Computed values

1. aqueous [Pb(C2O4)(OH)(H2O)2]⁻ ion, square pyramidal, singlet, ligand bound by 2 carboxyl O; ligand, in any protonation state: oxalate: B3LYP-D4/C-PCM with 12 explicit outer waters mean bond length from Pb to the ligand's carboxyl O 2.526 Å, mean bond length from Pb to hydroxide 2.291 Å, mean bond length from Pb to water 2.724 Å, number of hydrogen bonds donated to the outer waters 3, number of hydrogen bonds accepted from the outer waters 7